Computed values

(010)-oriented As1 Na2 Tl1 surface (P21/m), 4.5 Å slab
functional: r²SCAN+D4
ionization potential: 2.91 eV

Hf1 Pt1 Si2 (Pmn21)
functional: r2SCAN
cell parameter a: 4.057 Å
lattice parameter b: 5.766 Å
lattice constant c: 5.257 Å
density ρ: 11.61 g cm⁻³
average nearest-neighbour interatomic distance: 2.580 Å
min. internuclear distance: 2.523 Å

(100)-oriented Ga5 Mo1 Sc2 surface (I4mm), 12.3 Å slab
functional: PBEsol
surface energy: 1.47 J/m2

Ca1 Sn1 Sr1 (F-43m)
functional: PBEsol
bulk modulus B: 30 GPa

Hf1 V4 Zr1 (F-43m), Ta_Hf, 1 out of 4
functional: r²SCAN+SOC
mean density of states in a window of roughly ±0.4 eV centred on EF: 1.856 states/eV per atom

As4 Si1 Sn1 Zn2 (P1)
functional: r2SCAN
mean atomic volume: 23.5 Å³/atom

perovskite YGaO3 (Pnma), Hf_Y, dopant: Hf, 25%
functional: LDA
computed largest energy gap near the Fermi level: 3.412 eV
computed energy gap between occupied and unoccupied states: 0.000 eV

Cl2 Cs1 (P-1), neutral V_Cl (1-fold site), calculated in a cell of 30 atoms
functional: PBEsol
computed largest energy gap near the Fermi level: 1.453 eV
computed energy gap between occupied and unoccupied states: 0.906 eV

C2 In3 La9 (P-3m1), neutral V_C, 28-atom supercell, elemental reference states
functional: r2SCAN
E_f: 1.24 eV

Cr1 Cu2 Se4 (P-42m), two-dimensional (2D) nanosheet, 1L nanosheet
functional: rev-vdW-DF2
CBM depth below vacuum: 4.94 eV

(010)-oriented Cr1 Mn1 O6 Y2 surface (P21/c), 5.6 Å slab
functional: HSE06
remark: not the ground state
computed bandgap: 2.81 eV

Ta5 Ti5 W2 (C2/m), neutral Ti_Ta (site 1 of 3), 36-atom supercell, elemental reference states
functional: r²SCAN+SOC
remark: doubtful: it includes the strain energy of another functional's geometry
E_f: 0.25 eV

As1 La4 P1 Sb2 (Cmmm)
functional: r2SCAN
mean atomic volume: 32.1 Å³/atom

Ni1 Rh4 Zn1 (C2/m)
functional: MS-B86bl
mean density of states in a window of roughly ±0.2 eV centred on EF: 1.329 states/eV per atom

Sn1 Ta3 (P4/mmm)
functional: r²SCAN+SOC
mean density of states in a window of roughly ±0.4 eV centred on EF: 0.655 states/eV per atom

O3 S1 (P21/c), Sn_S, 1 out of 8
functional: rVV10
total spin moment per cell: 2 Bohr magnetons
maximum local spin moment: 0.798 Bohr magnetons

Bi3 Sb1 Sc6 Te2 (C2)
functional: SOGGA
computed bandgap: 0.00 eV

La6 N1 O1 Sn2 (Fm-3m), Al_Sn, 1 out of 8
functional: vdW-DF3-opt2
remark: doubtful: it includes the strain energy of another functional's geometry
energy of substitution: 1.17 eV

(100)-oriented Rh8 W1 surface (I4/mmm), 8.1 Å slab
functional: HSE06
mean density of states in a window of roughly ±0.2 eV centred on EF: 0.846 states/eV per atom

Rb4AuI2Cl (P2/m), S substituting for Cl, 1 in 4
functional: HSE06
energy of substitution: 3.21 eV

δ-Pd2Al3, vanadium atom occupying an Al lattice site (6-fold site), 1 out of 18
functional: r2SCAN
energy of substitution: 2.03 eV

Na2MnH6 (Fm-3m)
functional: PBEsol
formation enthalpy: -0.05 eV/atom

(100)-oriented Al1 Fe2 surface (I4/mmm), 7.2 Å slab
functional: HSE06
remark: doubtful: it includes the strain energy of another functional's geometry
surface energy: 1.93 J/m2

Pt2 Rh1 (I4/mmm), neutral H_i, 27-atom supercell, Pt-rich conditions
functional: rev-vdW-DF2
remark: doubtful: it includes the strain energy of another functional's geometry
E_f: 0.73 eV

Cs2PtH4 (P42/mnm), (100) surface, 6.1 Å film
functional: HSE06
CBM depth below vacuum: 0.82 eV

Ca5GaGe2 (I4/mcm), Sn substituting for Ga, 1 in 4
functional: PET-MAD-S 1.6 (machine-learned potential)
energy of substitution: -1.37 eV

CaMgGe (P4/nmm), (001) surface, 14.6 Å film
functional: HSE06
computed bandgap: 0.57 eV

(001)-oriented C5 Ti1 Zr4 surface (I4/mmm), 11.5 Å slab
functional: HSE06
E_vac − EF: 4.20 eV

chalcopyrite AgInS2 (I-42d), Rh_Ag, dopant: Rh, 25%
functional: r2SCAN
total spin moment per cell: 2.042 Bohr magnetons
maximum local spin moment: 1.363 Bohr magnetons

PbCd2SeTe2 (Cm)
functional: HSE06
formation enthalpy: -0.51 eV/atom

Sb3 Sc1 Te1 Y3 (Amm2)
functional: r2SCAN
mean density of states in a window of roughly ±0.4 eV centred on EF: 0.303 states/eV per atom
E_mix (ref. Sc4Sb3Te and Y4Sb3Te, both Cmmm): 12.45 meV/atom

Ga5 Ir1 Ti1 (P4/mmm), Si_Ga (11-fold site), dopant: Si, 10%
functional: r2SCAN
lattice constant c: 6.375 Å
average distance from the dopant site to its 11 nearest neighbors: 2.761 Å
relative variation of the volume per atom: -0.460 %